Calculated properties

crystal, case, theory, remark, result
amorphous Ga-Zn oxide (Ga:Zn = 5:1), "O atom (of a hydroxyl; neighbours Ga at 1.87 Å (which has 4 O), Zn at 2.01 Å (4 O), Zn at 2.19 Å (5 O); H at 1.027 Å; 1.03 Å from the defect) at interstitial H (charge -1; as a hydroxyl; nearest metals Ga at 2.4 Å, Zn at 2.5 Å, Zn at 2.5 Å, Ga at 2.6 Å and Ga at 2.7 Å)", r2SCAN, such values missed their lab check; a learned potential made the glass; metals trap two of the electrons; includes a lasting rearrangement of the glass, ¹⁷O QCC (C_Q) -3.30 MHz; EFG asymmetry parameter η 0.48
C absorbed interstitially below the stepped Ru(10-15) surface, "C: 1.0 at./nm², strongest-binding site ≤ 2.15 Å deep", rev-vdW-DF2, -, h_C above the clean-surface top atomic plane -0.68 Å; r(C–nearest Ru) 1.84 Å; AIM atomic charge q_C -0.58 e
uncovered (111) face of copper, "O atom (bonded to C and Si, and to Cu of the surface; one of 2 alike) of intact adsorbed Si(OMe)4, at a coverage of 1.14/nm²", PBEsol ΔSCF on r2SCAN+rVV10 geometries, "its lab check passed, but had no case like this", BE(O 1s) relative to the Fermi edge with single-line experimental calibration 532.92 eV
"AlMe2(OiPr) adsorbed on Si(100)-(2×1), with one NH2 and one H on each dimer, and every NH2 on the same side of the row", "adsorbed as the whole molecule, 0.85 per square nanometre", HSE06-D3//r2SCAN+rVV10, "not checked against measurements; counts from the monomer, though the vapour can be largely dimers", "adsorption energy, negative when adsorption is favourable -1.64 eV"
"thermal ALD of Rh on Rh(100) from Rh(C2H4)2(acac), then H2", "doses: 10 Pa for 2 s then 100 Pa for 10 s, with 5 s purges, acac: acetylacetonate", a mean-field microkinetic model on rev-vdW-DF2 (worse than guessing on published processes), "this model missed its lab check; the model has no sink for the precursor's carbon, so any that stays limits growth; self-limited growth", net growth per cycle (GPC) of Rh at 300 °C 0.17 atoms/nm²
aqueous oxidation of the Si-H bond of Si-H on the dimer of a nine-atom cage cut from Si(100) and capped with H (a cluster model of silicon) by H2O2 with HF, "extra explicit H2O: 3, etchant: 1 M and preassociated, oxidation: single-step", ωB97M-V/SMD//B3LYP-D4, this method missed its lab check, gas-phase electronic term ΔE‡_gas of the Gibbs energy of activation at 25 °C 103.5 kJ/mol; contribution of implicit solvation to the free energy of activation at 25 °C -11.4 kJ/mol; zero-point energy contribution to the Gibbs free energy of activation at 25 °C -4.8 kJ/mol; ΔH_therm contribution to ΔG‡(25 °C) 2.3 kJ/mol; -TΔS term in the Gibbs free energy barrier at 25 °C 49.4 kJ/mol
wurtzite GaN, "Zn–As defect pair (ZnGa–AsN), ground-state configuration in each charge state", HSE06, not checked against measurements, "trap level E_t − E_v (0/-1) 1.51 eV; rate of change with pressure of E_T − E_V for the (0/-1) level 7 meV/GPa; d(E_C − E_T)/dp, 0/-1 level 31 meV/GPa"
polar orthorhombic (Pca21) Hf0.5Zr0.5O2 with Ag on 6.25% of the cation sites and compensating vacancies on 4.69% of the O sites, "σ = 0, Hf15Zr15Ag2O61 SQS (one configuration), monodomain, direction 1 = longest axis, direction 3 = +P defined from the fluorite structure", LDA, not checked against measurements, piezoelectric strain coefficient d31 4.3 pm/V; piezoelectric strain coefficient d32 -4.7 pm/V; piezoelectric strain coefficient d15 4.0 pm/V; piezoelectric strain coefficient d24 16.2 pm/V